Calculated properties

Crystal & System & Theory & Remark & Result \\
\hline
isolated neutral Co–I atom pair & lowest state found, referenced to the free atoms & scalar-relativistic Hartree-Fock & not checked against measurements & pair interaction energy at an interatomic distance of 0.7 Å 674.4 eV; pair interaction energy at an interatomic distance of 0.8 Å 419.0 eV; pair interaction energy at an interatomic distance of 0.9 Å 265.7 eV; pair interaction energy at an interatomic distance of 1 Å 166.3 eV; pair interaction energy at an interatomic distance of 1.1 Å 106.2 eV; pair interaction energy at an interatomic distance of 1.2 Å 70.40 eV \\
isolated neutral N–Zn atom pair & lowest state found, referenced to the free atoms & scalar-relativistic PBE0 & not checked against measurements & pair interaction energy at an interatomic distance of 1.5 Å 1.756 eV; pair interaction energy at an interatomic distance of 1.6 Å 0.895 eV; pair interaction energy at an interatomic distance of 1.8 Å -0.143 eV; pair interaction energy at an interatomic distance of 2 Å -0.358 eV \\